Within r²SCAN, SnSb (tin antimonide) in P6/mmm, #191 (under an applied pressure of 1.5 GPa) is found to have a DOS within ~0.2 eV of E<sub>F</sub> of 0.480 states/eV per atom and a ⟨v<sub>F</sub>⟩ of 14.19 10⁵ m/s.